Calculated properties

| Compound | Space group | System | Theory | Remark | Result |
|---|---|---|---|---|---|
| monoclinic hafnium oxide | - | Mg_{Hf}-Sc_{Hf}, charge 0, spin 1/2, about C1 symmetry, nucleus: O with 1 O at 1.33 Å, 1 Sc at 2.28 Å, 1 Hf at 2.30 Å and 1 Mg at 2.44 Å, with the most spin | PBEsol on HSE06 geometries | - | ¹⁷O Fermi contact term -22.4 MHz; electron–nuclear dipolar coupling constant T for ¹⁷O (A∥ = A_iso + 2T) -63.2 MHz; ∫(ρ↑ − ρ↓) dV over the atom's Voronoi cell 0.364 electrons |
| alpha-alumina | R-3c | Ca_{Al} center, charge 0, spin 1/2, about C1 symmetry, nucleus: O with 4 Al at 1.84 to 1.98 Å, 4.92 Å from the atom with the most spin | DD-PBE0 on HSE06 geometries | - | ¹⁷O Fermi contact term -3.38 MHz; electron–nuclear dipolar coupling constant T for ¹⁷O (A∥ = A_iso + 2T) -3.49 MHz; e²qQ/h for ¹⁷O 2.26 MHz; ∫(ρ↑ − ρ↓) dV over the atom's Voronoi cell 0.018 electrons |
| monoclinic gallium oxide | - | Fe_{Ga}-Zn_{Ga}, charge -1, spin 5/2, on the Ga site with 4 O at a mean 1.84 Å and the Ga site with 6 O at a mean 2.00 Å, about C1 symmetry, nucleus: O with 2 Ga at 1.84 to 1.94 Å and 1 Fe at 1.97 Å, 1.97 Å from the atom with the most spin | PBEsol on HSE06 geometries | - | ¹⁷O Fermi contact term -12.9 MHz; electron–nuclear dipolar coupling constant T for ¹⁷O (A∥ = A_iso + 2T) -2.18 MHz; e²qQ/h for ¹⁷O 3.99 MHz; ∫(ρ↑ − ρ↓) dV over the atom's Voronoi cell 0.167 electrons |
| HfSiO4 | I41/amd | La on Hf's site, charge +1, spin 1, about C1 symmetry, nucleus: O with 1 Si at 1.60 Å, 1 Hf at 2.12 Å and 1 La at 2.44 Å, 2.42 Å from the atom with the most spin | PBEsol on HSE06 geometries | the defect's images may have set the spin's place | ¹⁷O Fermi contact term -1.37 MHz; electron–nuclear dipolar coupling constant T for ¹⁷O (A∥ = A_iso + 2T) -8.63 MHz; e²qQ/h for ¹⁷O 3.46 MHz; ∫(ρ↑ − ρ↓) dV over the atom's Voronoi cell 0.104 electrons |
| monoclinic ZrO2 | P21/c | Ge on Zr's site next to Ta on Zr's site, charge 0, spin 1/2, about C1 symmetry, nucleus: O with 1 Ge at 1.84 Å and 2 Zr at 2.07 to 2.17 Å, 1.84 Å from the atom with the most spin | HSE | this charge is never the stable one | ¹⁷O Fermi contact term -52.6 MHz; electron–nuclear dipolar coupling constant T for ¹⁷O (A∥ = A_iso + 2T) -13.7 MHz; e²qQ/h for ¹⁷O -3.92 MHz; asymmetry parameter η 0.36; ∫(ρ↑ − ρ↓) dV over the atom's Voronoi cell 0.080 electrons; s-orbital spin population in the atom's PAW sphere 0.006 electrons |
| HZO | Pc | Sr_{Hf}-V_{O}, polar orthorhombic phase, Hf and Zr in alternate (001) planes, charge -1, spin 1/2, on the O site with 2 Hf and 1 Zr at a mean 2.11 Å, about C1 symmetry, nucleus: O with 2 Hf at 2.04 to 2.26 Å and 2 Zr at 2.15 to 2.27 Å, 5.48 Å from the atom with the most spin | PBEsol on HSE06 geometries | - | ¹⁷O Fermi contact term -9.22 MHz; electron–nuclear dipolar coupling constant T for ¹⁷O (A∥ = A_iso + 2T) -1.43 MHz; e²qQ/h for ¹⁷O -0.95 MHz; ∫(ρ↑ − ρ↓) dV over the atom's Voronoi cell 0.010 electrons |
| hexagonal lanthanum oxide | - | C_{O} center, charge 0, spin 1, on the O site with 6 La at a mean 2.73 Å, about C2h symmetry, nucleus: O with 4 La at 2.37 to 2.43 Å, 3.14 Å from the atom with the most spin, mean of 4 alike | r²SCAN on HSE06 geometries | in a test radical the isotropic part was over 25% off the all-electron value | ¹⁷O Fermi contact term -2.75 MHz; electron–nuclear dipolar coupling constant T for ¹⁷O (A∥ = A_iso + 2T) -1.66 MHz |
| rutile titanium dioxide | P42/mnm | Rh_{Ti} center, charge +2, spin 3/2, about C2 symmetry, nucleus: O with 3 Ti at 1.93 to 1.99 Å, 4.5 Å from the atom with the most spin, mean of 4 alike | PBEsol on HSE06 geometries | the ground state is unsure | ¹⁷O Fermi contact term -0.33 MHz; electron–nuclear dipolar coupling constant T for ¹⁷O (A∥ = A_iso + 2T) -0.85 MHz; ∫(ρ↑ − ρ↓) dV over the atom's Voronoi cell 0.015 electrons |